Calculated properties

trigonal Cm$_2$CF$_2$ (P$\bar{3}$m1); DFT (r2SCAN); Cm 6d electron count per atom (filled states): 1.5; centroid of the occupied Cm 6d PDOS (VBM set to zero): -3.17 eV; Cm 5f electron count per atom (filled states): 7.1; centroid of the occupied Cm 5f PDOS (VBM set to zero): -2.35 eV; n(C 2p) per atom summed over filled states: 3.3; occupied C 2p band centre relative to the VBM: -0.75 eV